Simulation summary

SevenNet-l3i5 (machine-learned potential) predicts that SrCaNiGa (R3m, #160) has an elastic constant C44 of 4.96 GPa, a Poisson's ratio (Hill average) of 0.275, a longitudinal speed of sound in a polycrystal of 2.506 km/s, a transverse speed of sound in a polycrystal of 1.395 km/s and an elastic Debye temperature of 148.8 K. rev-vdW-DF2 gives Na2Tl3Br5 (C2/m) a hole mass (harmonic mean over directions) of 1.006 m_e. optB86b-vdW gives Ag2InSn (Amm2) a density of states within about 0.2 eV of the Fermi level of 0.326 states/eV per atom and a mean Fermi velocity of 9.744 10⁵ m/s. vdW-DF-C09 gives BaIr2Pd (R3m) (remark: doubtful: it includes the strain energy of another functional's geometry) a formation energy of -0.09 eV/atom. mBEEF predicts that WRu3N4 (Pmm2, #25) has a theoretical band gap of 0.00 eV. DFT (r2SCAN) predicts that ordered ZnS0.2Te0.8 (R3m, #160) has an electron effective mass of 0.17 m_e. Stillinger-Weber (force field) predicts that ordered HgS0.5Te0.5 (R3m, #160) has a volume of 29.0 Å³/atom. hybrid DFT (HSE06) gives Ga3P2As (C222) a theoretical band gap of 2.03 eV. r2SCAN+SOC gives V8Pd (I4/mmm) a volume of 13.4 Å³/atom. MEAM (force field) gives MoPt (Pmma, #51) a volume of 14.8 Å³/atom. r2SCAN+D3(BJ) gives Ta2NbMoS8 (Pmm2, #25) (remark: without LO-TO splitting) a highest zone-center phonon of 407 cm-1. DFT (PBEsol) gives Ba2CN2BrI (Cm, #8) (remark: doubtful) an electron effective mass of 0.43 m_e.